At the rev-vdW-DF2 level, the surface reaction Ru(C2H5)(CO)2_ads → Ru(CO)2_ads + C2H5_ads over Ru(0001) (remark: this method missed its lab check) shows an activation barrier relative to the adsorbed reactant of 0.91 eV.
At the r2SCAN+rVV10//rev-vdW-DF2 level, F atom transfer from adsorbed Al(CH3)2ClF to the Al-terminated Al3Ta(110) surface, leaving Al(CH3)2Cl* (remark: the same calculation in rev-vdW-DF2 missed its lab check; the barrier may be too low, as DFT didn't follow the whole path) shows an activation barrier relative to the adsorbed reactant of 1.14 eV.
At the r2SCAN+rVV10//rev-vdW-DF2 level, the reaction Rh(CH2CHCCH2)(Cp)* → Rh(Cp)* + CH2CHCCH2* on Rh(211) (remark: the same calculation in rev-vdW-DF2 missed its lab check; the slab's lower magnetic state isn't used) shows an activation barrier relative to the adsorbed reactant of 0.07 eV.
At the optB88-vdW//rev-vdW-DF2 level, the reaction Al(acac)(CH3)* → Al(acac)* + CH3* on Al/Sc-terminated Al3Sc(111) (acac: acetylacetonate) (remark: the same calculation in rev-vdW-DF2 missed its lab check) shows an activation barrier relative to the adsorbed reactant of 1.21 eV.
According to r2SCAN+rVV10//rev-vdW-DF2, the reaction Al(dmap)* → Al* + dmap* on Al-terminated θ-CuAl2(001) (dmap: 1-dimethylamino-2-propoxide) (remark: the same calculation in rev-vdW-DF2 missed its lab check; DFT didn't follow the whole path) has an activation barrier relative to the adsorbed reactant of 1.08 eV.
According to RPBE//rev-vdW-DF2, the decomposition of adsorbed CH3Cl to adsorbed CH3 and adsorbed Cl on silicon-terminated TiSi(210) (indexed with b < c < a) has an activation barrier relative to the adsorbed reactant of 1.10 eV and a transition-state energy relative to the gas-phase reactant of 0.95 eV.
At the rev-vdW-DF2 level, WOCl(ads) → WO(ads) + Cl(ads) on the W(110) surface (remark: this method missed its lab check) shows an activation barrier relative to the adsorbed reactant of 0.73 eV.
At the rev-vdW-DF2 level, ring opening of adsorbed cyclo[CH(O)CHCHCHCH] to CHCHCHCHCHO* on Mo(110) (remark: this method missed its lab check) shows an activation barrier relative to the adsorbed reactant of 0.65 eV.